Computed values

PBEsol on HSE06 bands + spin-orbit coupling run on tetragonal ordered CaS₀.₅Se₀.₅ [P4/mmm, No. 123], -0.75% (001) biaxial strain finished: electron mobility (directional average, 300 K) = 70.21 cm² V⁻¹ s⁻¹, average electron mobility μ_e parallel to the strain plane at 300 K = 71.45 cm² V⁻¹ s⁻¹, electron mobility μ_e normal to the strain plane at 300 K = 67.72 cm² V⁻¹ s⁻¹, orientation-averaged mobility of holes at 300 K = 38.80 cm² V⁻¹ s⁻¹, mean μ_p within the strained plane at T = 300 K = 43.31 cm² V⁻¹ s⁻¹, μ_h,⊥ (⊥ to strained plane, T = 300 K) = 29.78 cm² V⁻¹ s⁻¹
SCAN run on Cd2InBiO6 [R3] finished: computed minimum direct energy gap = 0.496 eV
r2SCAN run on GaAl3Sb3As [Pmm2], +1.5% biaxial strain in the (100) plane finished: lowest Γ-point phonon frequency excluding acoustic modes (imaginary reported as negative) = 65.91 1/cm
PET-OMAD-S (machine-learned potential) run on orthorhombic BeCd₂Hg₂S₅ [Imm2, No. 44] finished: mean atomic volume = 22.5 Å³ per atom